Calculated properties

compound	symmetry	system	method	remark	result
HfO2	-	recoiling O atom, monoclinic baddeleyite structure, axes a < b < c, β = 99°, bonded to 3 Hf, 192-atom cell at 0 K, kicked along [-0.48 0.21 1], 46° from pointing at a bonded neighbour, on a line that passes 1.1 Å from the O atom 2.5 Å ahead, one trajectory after a recoil of 88.7 eV	r²SCAN	not checked against measurements	energy stored in the relaxed damage 5.07 eV
clean Si₀.₅Ge₀.₅(100) p(2x2) slab with tilted dimers	-	one impact of a neutral 15 eV Ar atom, incident along the normal, aimed at a point 0.1 Å from the highest atom, which is Ge, on a line that passes 0.09 Å from Ge at the top and 1.84 Å from Ge 1.7 Å below the top, slab at 0 K, depths below the host's highest atom, negative above it	r2SCAN molecular dynamics	one trajectory, not a mean	distance from the projectile to its nearest atom (at 78.2 fs) 4.16 Å
pristine β-Ga₂O₃(010)	-	Si atom (in SiH2; bonded to 2 H, and to 2 O of the surface) of reacted SiH2I2 (split into SiH2 (on O) and 2 × I (on Ga)), areal coverage of 0.73 per square nanometer	HSE06 ΔSCF on r2SCAN+rVV10 geometries	its lab check passed, but had no case like this; the surface is metastable, as it has a lower form; other products may be lower	core-level Si 2p3/2 binding energy (from the vacuum level of the adsorbate-free surface, calibrated to one measured line) 108.11 eV
amorphous In-Zn oxide (In:Zn = 1:5)	-	O atom (neighbours Zn at 1.98 Å (which has 4 O), In at 2.05 Å (4 O), In at 2.07 Å (5 O); 2.35 Å from the defect) at an O vacancy (charge +2; the missing O was bonded to 2 In and 2 Zn; nearest metals In at 2.4 Å, In at 2.5 Å, Zn at 2.6 Å, Zn at 2.6 Å and Zn at 3.4 Å)	LAK on r2SCAN geometries	such values missed their lab check; a learned potential made the glass	quadrupole coupling C_Q of ¹⁷O 5.45 MHz; field-gradient asymmetry η 0.38
gaseous GaMe2(NHtBu)	-	name: (tert-butylamido)dimethylgallium	G0W0@ωB97X-D3(BJ)//ωB97X-D3(BJ)	-	binding energy of occupied level 1 (counted from the highest, with levels of like energy grouped) 8.5 eV
Al1 N1	-	Zr-for-Al substitution paired with H in an interstitial position, charge -1, spin 1/2, about Cs symmetry, nucleus: Al with 4 N at 1.85 to 1.91 Å, 3.06 Å from the atom with the most spin	r2SCAN on HSE06 geometries	-	quadrupole coupling eQVzz/h of ²⁷Al 1.37 MHz; net spin on the atom (in its Voronoi cell) 0.015 electrons
pristine (110) facet of Nb	-	ordered monolayer of the thiol C12H26S (R-SH → RS* + ½ H2, R = dodecyl)	r2SCAN+rVV10 on rev-vdW-DF2 geometries	this kind of calculation missed its lab check	packing density with the lowest energy per molecule (out of 3.72, 4.34 and 5.21) 4.34 molecules/nm²
β-Si₃N₄(0001) functionalized with NH₂ at 6.0/nm² and NH at 6.0/nm²	-	band of the Si-N stretch of NH2 bonded to Si (mixed with the motion of the slab's own bonds; 7 modes per cell) at the reacting site before the step N-H* + MoCl5 → N-MoCl4* + HCl, cell area 1.5 nm²	PBEsol	-	mean length of the stretching bonds 1.732 Å
corundum (Al₂O₃)	-	Mg-for-Al substitution, charge +1, spin 1, about C1 symmetry, nucleus: O with 4 Al at 1.88 to 2.04 Å, 7.21 Å from the atom with the most spin	r2SCAN on HSE06 geometries	in a test radical the isotropic part was over 25% off the all-electron value	isotropic ¹⁷O hyperfine coupling a -14.9 MHz; axial ¹⁷O hyperfine coupling b (A∥ = a + 2b) -16.1 MHz
reaction Cu(hfac)(cod)* → Cu(cyclo[CH2CH2CHCHCH2CHCHCH])(hfac)* + H* on Al-terminated θ-CuAl2(001) precovered with 1.6 hfac per nm²	-	1.83 nm² cell, cod: 1,5-cyclooctadiene, hfac: hexafluoroacetylacetonate	rev-vdW-DF2	this method missed its lab check on clean surfaces' barriers; the barrier may be far too high, as the path may not begin at the reactant's lowest pose; the surface itself rearranges; the layer rearranges into a higher form than its reference, and a lower one may exist; the barrier may be too low, as DFT didn't follow the whole path	energy of the transition state relative to the gas-phase reactant -0.58 eV
amorphous oxide of In and Zn in the atomic ratio 1:3	-	O atom (neighbours Zn at 1.96 Å (which has 4 O), Zn at 2.01 Å (4 O), Zn at 2.12 Å (5 O), In at 2.13 Å (5 O)), undefected host, quenched structure no. 7, broadening width 1 eV, energies corrected to reproduce the experimental peak in ZnO	LAK with a full core hole on r2SCAN geometries	such values missed their lab check; a learned potential made the glass	onset of the O K-edge absorption (where the cross-section reaches 0.25 Mb) 531.69 eV; centroid of the O K-edge absorption (over 528 to 548 eV) 538.21 eV; peak energy of the O K-edge absorption (1st of 2 peaks) 535.4 eV; peak energy of the O K-edge absorption (2nd of 2 peaks) 544.3 eV
C	Fd-3m	interstitial C next to interstitial C, charge -1, C1 symmetry, local vibrational mode: the 9th highest of 9 found about its light atoms, mostly of atoms other than the defect's C and C	r²SCAN	-	harmonic wavenumber 1374 cm-1; harmonic wavenumber (¹³C in place of ¹²C at both of the defect's C) 1372 cm-1
InF₃(011̄2) slab	-	ligand transfer F* + BCl3 → Cl* + BFCl2, which hands Cl to a top In atom (originally bonded to 6 F; already with 2 Cl in place of as many F), 1.17 nm² surface cell	HSE06-D3(BJ)//r2SCAN+rVV10	not checked against measurements	adsorption energy before reaction (negative if bound) -1.56 eV
gaseous SF4Br	-	name: bromotetrafluorosulfur	binary-encounter-Bethe (BEB) theory on G0W0 levels//ωB97X-D3(BJ)	not checked against measurements; a species has a lower, rearranged form	electron energy at the peak of the ionization cross section 97 eV
CH₃C(CH₂)(CH₃)N adsorbed on Mo(110) with an B precoverage of 23.2 nm⁻²	-	surface cell area 1.12 nm²	rev-vdW-DF2	-	net Bader charge on the adsorbate -1.88 e; work function change on adsorption -0.90 eV; highest harmonic wavenumber of the adsorbate 3044 cm-1
gaseous Ga2(C5H4N)2(Me)4 in the saturated vapor over solid Ga2(C5H4N)2(Me)4 (C5H4N has SMILES [c-]1ccccn1)	-	C2/c molecular crystal, primitive cell of 4 formula units, disorder represented by an ordered model	rev-vdW-DF2	this method missed its lab check on differences between like compounds; melting and decomposition are ignored; this method overstates metal-organics' vapor pressures, on average over tenfold; this functional's sublimation energies depend on the pseudopotentials	mole fraction (at the temperature where the vapor pressure is 1 Torr) 1
SiO₂ (nitrided) on SiC (4H polytype, polar planes)	-	Si atom (bonded to 1 H at 1.47 Å, 2 O at 1.63 to 1.64 Å and 1 N at 1.72 Å; bonded to the added H; 1.8 Å into the amorphous SiO2 from the interface at the Si face (0001) of 4H-SiC) at an O vacancy with added H (charge -1; 1.6 Å into the amorphous SiO2 from the interface at the Si face (0001) of 4H-SiC) in a stack	PBEsol ΔSCF on HSE06 geometries	atoms' shifts narrowly missed their lab check; one small model of the interface; a lower structure may be missing; the frozen core made Si's shifts 12% too large in test molecules	core-level Si 2p binding-energy shift (relative to the same atom without the defect) -1.01 eV; initial-state part of the Si 2p shift (relative to the same atom without the defect) -0.91 eV; final-state (screening) part of the Si 2p shift (relative to the same atom without the defect) -0.10 eV
reaction Ti(CH3NCH2)(N(CH3)2)3* → Ti(N(CH3)2)3* + CH3NCH2* on Si/Ti-terminated Ti5Si3(0001)	-	-	RPBE//rev-vdW-DF2	the program warned about an electronic state; no saddle, as the path falls straight to the products	energy of the proposed path's top above the adsorbed reactant 0.29 eV
amorphous In-Ga oxide (In:Ga = 1:1)	-	O atom (neighbours Ga at 1.90 Å (which has 4 O), Ga at 1.96 Å (4 O), In at 2.13 Å (5 O)), defect-free, quenched sample 8	r2SCAN ΔSCF	not checked against measurements; a learned potential made the glass	core-level O 1s binding-energy shift (relative to its element's mean in the defect-free film) 0.22 eV
Al1 As8 Ga7	F4̄3m	Ir-for-Al substitution, ordered alloy	HSE06	-	distance from the Ir atom to its nearest neighbour, As (charge -1) 2.36 Å; displacement of the Ir atom from the lattice site (charge -1) 0.15 Å
Ru1 Ti1	Pm3̄m	Ge diffusing by the vacancy mechanism, Ru-site substitutional–vacancy pair, vacancy also on the Ru site	RPBE on r2SCAN geometries	not checked against measurements; an upper bound; activation energies built on it missed their lab check	migration barrier (in all three dimensions) 3.99 eV; top of the highest hop in which the guest moves (above the lowest guest-vacancy pair) 2.90 eV
the reaction IrCp(CO)2* + O* → Ir(cyclo[CCHCHCHCH])(CO)2* + OH* on Ir(100)	-	-	harmonic transition-state theory on rev-vdW-DF2	this method missed its lab check on barriers; an adsorbate's ring lies on the surface, and has nearly left its metal	log10 of the forward rate constant in s⁻¹ (200 °C, per site at unit coverages) -0.7; log10 of the forward rate constant in s⁻¹ (300 °C, per site at unit coverages) 1.7; log10 of the forward rate constant in s⁻¹ (400 °C, per site at unit coverages) 3.4; log10 of the backward rate constant in s⁻¹ (300 °C, per site at unit coverages) -4.2
amorphous In-Ga-Zn oxide (In:Ga:Zn = 1:2:1)	-	Ga atom (bonded to 5 O at 1.85 to 2.04 Å), defect-free, quenched sample 8	HSE06 on r2SCAN geometries	such values missed their lab check; a learned potential made the glass	quadrupole coupling C_Q of ⁷¹Ga 13.5 MHz
the gas-phase reaction LaCp2Me → LaCp2 + Me	-	-	a collision-limit estimate on PBE0-D3(BJ)	not checked against measurements	log10 of an upper bound on the high-pressure rate constant in s⁻¹ (200 °C) -10.1; log10 of an upper bound on the high-pressure rate constant in s⁻¹ (300 °C) -5.3; log10 of an upper bound on the high-pressure rate constant in s⁻¹ (400 °C) -1.9